DFT results

| crystal | functional | remark | result |
|---|---|---|---|
| P-4m2 AlGaAs2(100) [zincblende (110)] on Pbam PbZrO3(001) | r2SCAN+rVV10 | - | interface separation energy 1.22 J/m^2; shortest nearest-neighbor distance across the interface 1.77 Å; interface dipole Δ 2.39 eV |
| a-SiO₂/largely crystalline HfO₂ with a dipole layer of mixed oxide, 75% Po plus 25% In | r2SCAN | a learned potential made the glass | added thickness 2.974 Å; energy relative to the crystalline oxide, normalised per cation 0.042 eV |